the bands' velocities (r2SCAN, with PBEsol's spin-orbit correction) predicts that Zr5GaSb3 (space group P63/mcm) has a plasma energy ħω_p (r2SCAN) of 2.03 eV.
r²SCAN predicts that orthorhombic HoIn2 (space group Cmmm) has a plasma energy ħω_p (r2SCAN) of 4.53 eV, a r2SCAN square-wire resistivity ρ (w = 8 nm, T = 300 K) of 34.1 micro-ohm cm, a phonon-limited electrical resistivity at 77 K from the Ziman formula of 4.71 micro-ohm cm, a Drude mean free time of electrons at 300 K from the r2SCAN functional of 10.5 fs, a temperature coefficient of the phonon-limited resistivity at 300 K in r2SCAN of 0.344 % per K and a r2SCAN electrical resistivity anisotropy ratio (max/min) of 1.64.
the bands' velocities (r2SCAN, with PBEsol's spin-orbit correction) predicts that B2 TaW has a plasma energy ħω_p (r2SCAN) of 7.86 eV.
r²SCAN predicts that orthorhombic Zr3ZnO (space group Cmcm) has a plasma energy ħω_p (r2SCAN) of 3.47 eV, a r2SCAN square-wire resistivity ρ (w = 8 nm, T = 300 K) of 34.0 micro-ohm cm, a Ziman resistivity ρe-ph at T = 77 K (r²SCAN) of 8.40 micro-ohm cm, a Drude mean free time of electrons at 300 K from the r2SCAN functional of 7.3 fs, a temperature coefficient of resistivity (TCR) due to electron-phonon scattering at 300 K of 0.367 % per K and a r2SCAN electrical resistivity anisotropy ratio (max/min) of 5.59.
the bands' velocities (r2SCAN, with PBEsol's spin-orbit correction) predicts that TaMo (space group Pm-3m) has a plasma energy ħω_p (r2SCAN) of 7.88 eV.
the bands' velocities (r2SCAN, with PBEsol's spin-orbit correction) predicts that orthorhombic AcIr2Al5 (space group Immm) has a plasma energy ħω_p (r2SCAN) of 4.32 eV.
the bands' velocities (r2SCAN, with PBEsol's spin-orbit correction) gives orthorhombic Ca4Pd5PtP6 (space group Immm) a plasma energy ħω_p (r2SCAN) of 2.93 eV.
r²SCAN gives Ti2InN MAX phase a plasma energy ħω_p (r2SCAN) of 3.40 eV, a r2SCAN square-wire resistivity ρ (w = 8 nm, T = 300 K) of 54.5 micro-ohm cm, a Ziman resistivity ρe-ph at T = 77 K (r²SCAN) of 2.89 micro-ohm cm, a Drude mean free time of electrons at 300 K from the r2SCAN functional of 12.6 fs, a temperature coefficient of the phonon-limited resistivity at 300 K in r2SCAN of 0.424 % per K and a r2SCAN electrical resistivity anisotropy ratio (max/min) of 1.09.
r²SCAN predicts that tetragonal SmAg2Ge2 (space group I4/mmm) has a plasma energy ħω_p (r2SCAN) of 4.33 eV, a r2SCAN square-wire resistivity ρ (w = 8 nm, T = 300 K) of 37.3 micro-ohm cm, a Ziman resistivity ρe-ph at T = 77 K (r²SCAN) of 3.18 micro-ohm cm, a Drude mean free time of electrons at 300 K from the r2SCAN functional of 15.9 fs, a temperature coefficient of the phonon-limited resistivity at 300 K in r2SCAN of 0.349 % per K and an electrical resistivity anisotropy ratio (max/min) of 1.33.
r²SCAN predicts that monoclinic Nb5Se2S2 (space group C2/m) has a plasma energy ħω_p (r2SCAN) of 3.21 eV, a r2SCAN square-wire resistivity ρ (w = 8 nm, T = 300 K) of 106.8 micro-ohm cm, a Ziman resistivity ρe-ph at T = 77 K (r²SCAN) of 18.14 micro-ohm cm, a Drude relaxation time at 300 K of 4.68 fs, a temperature coefficient of the phonon-limited resistivity at 300 K in r2SCAN of 0.358 % per K and a r2SCAN electrical resistivity anisotropy ratio (max/min) of 1.24.
r²SCAN predicts that hexagonal Hf3GaC2 (space group P63/mmc) has a plasma energy ħω_p (r2SCAN) of 3.90 eV, a r2SCAN square-wire resistivity ρ (w = 8 nm, T = 300 K) of 29.2 micro-ohm cm, a phonon-limited electrical resistivity at 77 K from the Ziman formula of 3.88 micro-ohm cm, a Drude mean free time of electrons at 300 K from the r2SCAN functional of 15.1 fs, a temperature coefficient of the phonon-limited resistivity at 300 K in r2SCAN of 0.371 % per K and a r2SCAN electrical resistivity anisotropy ratio (max/min) of 5.42.
the bands' velocities (r2SCAN, with PBEsol's spin-orbit correction) gives MgPd2Sb (space group Fm-3m) a plasma energy ħω_p (r2SCAN) of 5.82 eV.
the bands' velocities (r2SCAN, with PBEsol's spin-orbit correction) predicts that α-Ta2C (space group P-3m1) has a plasma energy ħω_p (r2SCAN) of 2.73 eV.
r²SCAN gives Li4MgGa (space group P6/mmm) a plasma energy ħω_p (r2SCAN) of 5.37 eV, a r2SCAN square-wire resistivity ρ (w = 8 nm, T = 300 K) of 27.4 micro-ohm cm, a Ziman resistivity ρe-ph at T = 77 K (r²SCAN) of 2.27 micro-ohm cm, a Drude mean free time of electrons at 300 K from the r2SCAN functional of 10.2 fs, a temperature coefficient of the phonon-limited resistivity at 300 K in r2SCAN of 0.382 % per K and a r2SCAN electrical resistivity anisotropy ratio (max/min) of 1.44.
r²SCAN gives rhombohedral La3Pt4 (space group R-3) a plasma energy ħω_p (r2SCAN) of 2.50 eV, a r2SCAN square-wire resistivity ρ (w = 8 nm, T = 300 K) of 72.6 micro-ohm cm, a Ziman resistivity ρe-ph at T = 77 K (r²SCAN) of 18.02 micro-ohm cm, a Drude mean free time of electrons at 300 K from the r2SCAN functional of 9.7 fs, a temperature coefficient of the phonon-limited resistivity at 300 K in r2SCAN of 0.341 % per K and an electrical resistivity anisotropy ratio (max/min) of 2.24.
r²SCAN gives monoclinic La5Au2 (space group C2/c) a plasma energy ħω_p (r2SCAN) of 1.90 eV, a r2SCAN square-wire resistivity ρ (w = 8 nm, T = 300 K) of 264.7 micro-ohm cm, a Ziman resistivity ρe-ph at T = 77 K (r²SCAN) of 61.24 micro-ohm cm, a Drude mean free time of electrons at 300 K from the r2SCAN functional of 5.2 fs, a temperature coefficient of the phonon-limited resistivity at 300 K in r2SCAN of 0.338 % per K and an electrical resistivity anisotropy ratio (max/min) of 1.23.
r²SCAN gives tetragonal YCuIn2 (space group I4/mmm) a plasma energy ħω_p (r2SCAN) of 4.77 eV, a r2SCAN square-wire resistivity ρ (w = 8 nm, T = 300 K) of 30.9 micro-ohm cm, a Ziman resistivity ρe-ph at T = 77 K (r²SCAN) of 3.21 micro-ohm cm, a Drude mean free time of electrons at 300 K from the r2SCAN functional of 13.5 fs, a temperature coefficient of the phonon-limited resistivity at 300 K in r2SCAN of 0.347 % per K and a r2SCAN electrical resistivity anisotropy ratio (max/min) of 2.23.
the bands' velocities (r2SCAN, with PBEsol's spin-orbit correction) gives rhombohedral Ta6C3N (space group R3) a plasma energy ħω_p (r2SCAN) of 3.05 eV.
r²SCAN predicts that trigonal Na2ZrN2 (space group P-3m1) has a plasma energy ħω_p (r2SCAN) of 2.20 eV, a r2SCAN square-wire resistivity ρ (w = 8 nm, T = 300 K) of 61.8 micro-ohm cm, a phonon-limited electrical resistivity at 77 K from the Ziman formula of 2.60 micro-ohm cm, a Drude mean free time of electrons at 300 K from the r2SCAN functional of 33.0 fs, a temperature coefficient of the phonon-limited resistivity at 300 K in r2SCAN of 0.433 % per K and a r2SCAN electrical resistivity anisotropy ratio (max/min) of 1.94.
r²SCAN predicts that cubic Dy4Ir7Ge6 (space group Im-3m) has a plasma energy ħω_p (r2SCAN) of 2.52 eV, a r2SCAN square-wire resistivity ρ (w = 8 nm, T = 300 K) of 69.8 micro-ohm cm, a Ziman resistivity ρe-ph at T = 77 K (r²SCAN) of 6.74 micro-ohm cm, a Drude mean free time of electrons at 300 K from the r2SCAN functional of 18.0 fs, a temperature coefficient of the phonon-limited resistivity at 300 K in r2SCAN of 0.361 % per K and a r2SCAN electrical resistivity anisotropy ratio (max/min) of 1.00.
r²SCAN gives monoclinic La2Ni4CuB4 (space group C2/m) a plasma energy ħω_p (r2SCAN) of 2.32 eV, a r2SCAN square-wire resistivity ρ (w = 8 nm, T = 300 K) of 100.0 micro-ohm cm, a Ziman resistivity ρe-ph at T = 77 K (r²SCAN) of 12.98 micro-ohm cm, a Drude mean free time of electrons at 300 K from the r2SCAN functional of 10.5 fs, a temperature coefficient of the phonon-limited resistivity at 300 K in r2SCAN of 0.390 % per K and an electrical resistivity anisotropy ratio (max/min) of 1.56.
r²SCAN gives hexagonal Tb2RhAl3 (space group P63/mmc) a plasma energy ħω_p (r2SCAN) of 3.03 eV, a r2SCAN square-wire resistivity ρ (w = 8 nm, T = 300 K) of 49.2 micro-ohm cm, a phonon-limited electrical resistivity at 77 K from the Ziman formula of 9.39 micro-ohm cm, a Drude mean free time of electrons at 300 K from the r2SCAN functional of 9.3 fs, a temperature coefficient of the phonon-limited resistivity at 300 K in r2SCAN of 0.365 % per K and a r2SCAN electrical resistivity anisotropy ratio (max/min) of 1.91.
r²SCAN predicts that orthorhombic HoPtSi (space group Pnma) has a plasma energy ħω_p (r2SCAN) of 4.24 eV, a r2SCAN square-wire resistivity ρ (w = 8 nm, T = 300 K) of 33.3 micro-ohm cm, a Ziman resistivity ρe-ph at T = 77 K (r²SCAN) of 5.78 micro-ohm cm, a Drude mean free time of electrons at 300 K from the r2SCAN functional of 8.5 fs, a temperature coefficient of resistivity (TCR) due to electron-phonon scattering at 300 K of 0.358 % per K and a r2SCAN electrical resistivity anisotropy ratio (max/min) of 2.21.
r²SCAN gives orthorhombic Sc2Cu3Al5 (space group Cmc21) a plasma energy ħω_p (r2SCAN) of 3.54 eV, a r2SCAN square-wire resistivity ρ (w = 8 nm, T = 300 K) of 25.2 micro-ohm cm, a Ziman resistivity ρe-ph at T = 77 K (r²SCAN) of 3.60 micro-ohm cm, a Drude mean free time of electrons at 300 K from the r2SCAN functional of 13.7 fs, a temperature coefficient of the phonon-limited resistivity at 300 K in r2SCAN of 0.381 % per K and a r2SCAN electrical resistivity anisotropy ratio (max/min) of 5.74.